Calculated properties

* CuPd5Te8 (F-43m): r2SCAN+rVV10 shear modulus 16.9 GPa, Young's modulus 47.4 GPa, Poisson ratio 0.40, density 7.72 g/cm³, hydrostatic bulk modulus 80.6 GPa, universal anisotropy index 0.02